1. monoclinic GeSiAs2 (P2/m): r²SCAN static dielectric constant 7.9